Ti4GeN3 in P63/mmc, No. 194 / DFT (r2SCAN) / density: 5.73 g/cm^3 / formation energy with respect to competing phases: 10 meV atom⁻¹ / cohesive energy (E_coh): 6.24 eV/atom / D(EF): 0.45 per eV per atom